Relaxed structures from a DFT study of a Ge dangling bond (backed by two Ge and one O) near the interface of Al2O3 on Ge(001)

They can include metastable forms and reference structures, such as a clean host or a free molecule. Learned potentials proposed many of the starting structures, and made any amorphous part.

A reaction's end (Al52ClGe96H4O90, net moment 1 μB), relaxed in HSE06:
243
Lattice="11.3521 0 0 0 11.3521 0 0.9681 0.4424 29.8057" pbc="T T T"
O 8.525 8.735 0.082
Ge 5.014 10.556 0.429
Ge 2.058 1.953 0.518
Ge 4.388 4.226 0.478
Ge 7.46 1.416 0.673
Ge 10.598 4.872 0.73
Ge 1.073 6.538 0.808
Ge 7.466 7.441 0.828
Ge 9.876 9.701 0.864
Ge 3.351 0.31 1.884
Ge 5.968 2.929 1.906
Ge 0.308 3.033 1.916
Ge 3.079 5.738 1.945
Ge 5.841 8.795 1.98
Ge 8.852 5.849 2.094
Ge 0.241 8.47 2.06
Ge 8.774 0.064 2.167
Ge 1.761 10.111 3.199
Ge 4.474 7.247 3.32
Ge 10.29 1.547 3.364
Ge 7.342 4.399 3.35
Ge 4.637 1.59 3.49
Ge 1.771 4.304 3.455
Ge 7.347 10.001 3.532
Ge 10.194 7.227 3.611
Ge 0.37 0.124 4.743
Ge 3.092 8.678 4.742
Ge 8.813 2.969 4.753
Ge 5.944 5.848 4.757
Ge 5.992 0.129 4.894
Ge 3.17 2.941 4.895
Ge 0.329 5.746 4.851
Ge 8.781 8.645 4.961
Ge 7.438 1.56 6.249
Ge 4.579 4.423 6.237
Ge 10.229 4.353 6.222
Ge 1.716 7.237 6.219
Ge 4.53 10.043 6.217
Ge 10.271 10.103 6.231
Ge 1.735 1.5 6.253
Ge 7.352 7.191 6.281
Ge 0.296 2.943 7.627
Ge 6.006 2.989 7.64
Ge 3.15 5.828 7.645
Ge 8.825 5.776 7.639
Ge 0.295 8.641 7.643
Ge 8.857 0.149 7.67
Ge 5.948 8.648 7.652
Ge 3.153 11.447 7.657
Ge 4.587 1.535 9.041
Ge 1.729 4.365 9.038
Ge 10.254 1.571 9.089
Ge 7.439 4.372 9.072
Ge 4.552 7.24 9.076
Ge 10.229 7.204 9.069
Ge 1.729 10.039 9.053
Ge 7.401 10.06 9.061
Ge 3.152 2.931 10.45
Ge 6.021 5.825 10.427
Ge 0.354 11.502 10.436
Ge 6.016 0.156 10.494
Ge 8.821 2.958 10.517
Ge 11.682 5.79 10.472
Ge 3.118 8.631 10.485
Ge 8.807 8.627 10.486
Ge 4.609 4.385 11.78
Ge 10.258 10.116 11.799
Ge 1.77 1.501 11.921
Ge 10.29 4.345 11.909
Ge 1.715 7.225 11.924
Ge 7.375 7.202 11.934
Ge 4.537 10.075 11.856
Ge 7.416 1.564 11.976
Ge 3.239 5.779 13.2
Ge 11.679 8.799 13.245
Ge 11.686 2.878 13.337
Ge 5.949 3.043 13.305
Ge 8.879 5.785 13.304
Ge 5.897 8.664 13.289
Ge 8.945 11.495 13.306
Ge 3.162 11.419 13.386
Ge 1.902 4.296 14.593
Ge 10.205 7.415 14.584
Ge 7.4 10.098 14.57
Ge 4.641 1.511 14.733
Ge 4.505 7.192 14.745
Ge 7.478 4.347 14.761
Ge 10.486 1.338 14.884
Ge 1.644 10.117 14.892
H 9.546 2.371 15.565
Ge 11.834 5.971 15.6
Ge 6.451 0.471 15.949
Ge 6.305 6.087 16.008
Ge 8.586 8.608 16.036
Ge 2.784 8.332 16.138
Ge 3.159 2.848 16.175
Ge 7.704 2.557 16.47
Ge 0.774 0.413 16.648
O 7.489 7.285 16.664
Cl 10.424 4.786 16.79
O 1.45 7.012 16.804
O 1.841 2.005 17.192
H 5.96 11.455 17.336
O 6.278 3.165 17.431
O 9.1 9.513 17.402
O 3.579 9.091 17.458
O 3.611 3.68 17.667
O 5.824 5.886 17.741
O 8.631 2.347 18.053
O 11.703 11.021 18.142
O 6.456 9.17 18.219
Al 5.215 4.303 18.448
Al 1.811 3.192 18.633
Al 0.937 6.745 18.587
Al 6.601 7.383 18.578
Al 4.758 9.171 18.698
O 1.651 5.094 18.845
Al 6.996 2.41 19.041
Al 8.366 9.381 19.012
O 11.401 3.036 19.089
O 5.773 1.231 19.216
O 1.243 8.319 19.151
O 10.737 6.22 19.404
O 8.137 7.597 19.415
Al 11.695 9.773 19.406
Al 9.834 2.23 19.576
O 5.053 7.686 19.601
O 6.553 3.953 19.765
O 4.344 4.841 19.881
O 10.062 9.17 19.863
O 4.431 10.387 19.935
Al 11.17 4.584 20.09
O 7.709 10.654 20.07
Al 6.017 11.258 20.227
O 2.502 3.049 20.261
O 8.089 1.898 20.369
Al 2.681 4.956 20.373
Al 9.776 7.45 20.369
O 10.236 0.708 20.593
O 9.722 3.756 20.712
O 1.348 10.686 20.725
O 2.921 6.607 21.11
Al 3.088 10.483 21.112
Al 5.597 4.448 21.182
O 1.04 4.978 21.325
Al 4.506 7.506 21.287
Al 8.525 11.666 21.382
Al 8.376 3.125 21.642
Al 11.607 0.444 21.671
O 5.631 6.144 21.74
O 8.758 6.984 21.845
O 11.148 7.402 21.762
Al 2.721 2.4 21.898
O 3.447 0.662 22.026
Al 1.37 6.629 21.96
O 3.511 9.003 22.027
O 6.255 11.517 21.998
O 4.556 3.303 22.092
O 6.239 8.523 22.133
O 0.966 1.894 22.339
Al 7.056 6.99 22.314
O 7.233 4.226 22.359
O 8.777 1.677 22.6
O 8.489 10.343 22.704
Al 4.903 0.604 23.071
Al 10.015 7.107 23.086
Al 6.754 9.871 23.136
O 11.263 10.894 23.175
O 2.57 3.247 23.522
O 1.7 6.706 23.618
Al 4.289 3.455 23.84
Al 3.853 9.074 23.78
O 5.108 10.386 23.884
O 7.384 6.442 23.977
Al 9.754 10.253 23.992
Al 0.89 2.69 24.066
Al 7.095 4.59 24.122
O 9.982 8.459 24.203
O 4.824 1.824 24.328
Al 8.851 1.837 24.313
O 10.365 5.786 24.251
O 10.283 2.893 24.437
O 4.427 7.602 24.401
O 5.29 4.774 24.547
O 7.358 2.768 24.58
Al 1.04 10.915 24.578
Al 12.109 5.923 24.746
O 2.582 10.024 24.651
O 7.124 9.116 24.856
O 9.018 11.566 25.01
O 1.308 1.234 25.069
O 0.856 4.237 25.192
Al 9.922 4.393 25.404
Al 7.63 7.468 25.395
Al 4.888 6.345 25.453
O 11.205 10.067 25.593
O 8.145 4.708 25.687
Al 10.703 8.255 25.955
Al 5.168 1.462 26.07
O 12.003 6.982 26.158
O 6.572 11.726 26.195
Al 7.294 3.234 26.335
Al 6.41 9.972 26.288
O 9.033 7.633 26.428
Al 3.234 10.148 26.376
O 3.711 0.581 26.474
O 6.325 6.883 26.485
O 2.747 3.098 26.677
O 3.753 5.877 26.728
Al 8.386 11.669 26.742
Al 2.112 1.441 26.775
O 5.657 2.965 26.832
O 8.512 2.139 26.897
Al 0.897 3.835 26.966
O 2.75 8.508 26.97
O 4.866 9.603 26.965
O 10.439 4.05 27.058
O 1.68 10.969 27.227
Al 2.133 6.837 27.275
O 7.904 9.957 27.337
Al 11.251 10.572 27.441
O 11.922 2.165 27.496
Al 3.435 4.356 27.627
O 9.97 11.74 27.59
O 10.695 8.91 27.66
Al 10.128 2.271 27.768
O 1.756 5.091 27.872
Al 8.969 8.663 27.956
Al 6.382 6.823 28.29
Al 3.871 8.613 28.437
O 6.232 5.191 28.885
O 7.988 7.457 28.911
H 5.54 10.497 28.888
O 2.587 1.356 28.995
O 2.54 7.323 28.974
Al 2.124 11.034 28.992
O 5.235 7.789 29.075
H 10.974 5.031 29.168
O 11.763 10.783 29.301
O 9.578 2.597 29.422
O 3.945 3.767 29.37
O 3.287 9.92 29.454
O 7.297 0.738 29.677
